Simulation summary

ZnCaSrP₂ (space group Cmc2₁) by GGA-PBEsol -> isotropic aggregate V_S 3.091 km/s, θ_D from elastic constants 360.5 K
CoNb₃Sb (space group P2₁/m) by GGA-PBEsol -> isotropic aggregate V_S 2.668 km/s, θ_D from elastic constants 343.9 K
Be2SnSiSbAs3 (space group P1) by GGA-PBEsol -> isotropic aggregate V_S 3.008 km/s, θ_D from elastic constants 355.9 K, directionally averaged hole effective mass (harmonic mean) 0.153 m₀
Cu6AsPS4Se4 (space group Amm2) by MACE-MPA-0 (machine-learned potential) -> isotropic aggregate V_S 2.044 km/s, θ_D from elastic constants 252.6 K